Calculated properties

Formula	Symmetry	System	Theory	Calculated energy gap [eV]
SrSnS2	R-3m	on the lattice of SrPbS2	LDA	1.21
CdZn2SeTe2	#3	uniaxial strain ∥ [010]: +2.4%	HSE06	0.92
In5Al2GaN8	#8	-	HSE06	1.38
BaCa3BiTe2Br	Immm	-	HSE06	1.16